O vacancy with added 2 F near the interface of SiO2 on the polar faces of 4H-SiC, depth 3.1 Å in a-SiO<sub>2</sub> from interface 1, on Si-face 4H-SiC (0001) by HSE (remark: one site in one model; its depth differs with its charge; not checked against measurements) -> binding energy (positive if bound) relative to 2 separate atoms of interstitial F 3.2 Å into the amorphous SiO2 (Fermi level at the VBM of 4H-SiC) 8.77 eV, binding energy (positive if bound) relative to 2 separate atoms of interstitial F 3.2 Å into the amorphous SiO2 (Fermi level at mid-gap of 4H-SiC) 7.23 eV, binding energy (positive if bound) relative to 2 separate atoms of interstitial F 3.2 Å into the amorphous SiO2 (Fermi level at the CBM of 4H-SiC) 4.10 eV